First-principles data

## 4H-SiC, (Cl_C–Al_Si) defect complex, 4H polytype, charge -1, spin 1/2, on the hexagonal site of C and the quasi-cubic site of Si, about C1 symmetry, nucleus: Si with 3 C at 1.83 to 1.84 Å, 1 Cl at 2.47 Å and 1 Si at 2.63 Å, with the most spin
HSE06 results
remark: the isotropic part lacks core polarization
eigenvalue of A(²⁹Si) closest to zero: -82.1 MHz
intermediate-magnitude principal value of the ²⁹Si hyperfine tensor: -82.2 MHz
largest-magnitude principal value of the ²⁹Si hyperfine tensor: -218 MHz